Computed values

According to r²SCAN, Mg₂IrAl₃ (R3̄m) has a Mg-site Vzz of -0.60 ×10²¹ V/m², an EFG asymmetry (Mg) of 0.00, a magnitude of CQ(Mg) of 2.88 MHz, a highest pure quadrupole resonance frequency of magnesium of 0.864 MHz, an Al-site Vzz of -2.92 ×10²¹ V/m² and an EFG asymmetry (Al) of 0.74.